Calculated properties

When solid Al(OtBu)3(C2H7N) (C2H7N has SMILES CNC) (molecular crystal, space group P21/c, 4 formula units per primitive cell, hypothetical packing copied from the Ga analogue, an ordered model of a disordered crystal) is calculated with rev-vdW-DF2, the Al-O bond length (avg.) is 1.741 Å, the Al-N bond length (avg.) is 1.987 Å, the minimum intermolecular O–H distance is 1.97 Å, the shortest intermolecular H···H distance is 2.14 Å, the minimum intermolecular C–H distance is 2.79 Å and the minimum intermolecular Al–N distance is 4.04 Å.